Simulation summary

A Zr atom (bonded to 1 F at 2.13 Å and 6 O at 2.13 to 2.34 Å; bonded to the added F; 1.6 Å into the orthorhombic Hf0.5Zr0.5O2 from the interface) at an O vacancy with added F (charge 0; spin moment 1 μB; 0.7 Å into the orthorhombic Hf0.5Zr0.5O2 from the interface) in a stack of Hf0.5Zr0.5O2 (orthorhombic, (100) orientation) on SiO2 (amorphous) was studied in PBEsol ΔSCF on HSE06 geometries (remark: atoms' shifts narrowly missed their lab check; one small model of the interface; the alloy is an ordered stand-in), where its initial-state term of ΔEB(Zr 3d) relative to the same atom in the defect-free model equals 0.03 eV and its Zr 3d ΔBE, final-state part (with defect minus without, same atom) equals -0.88 eV.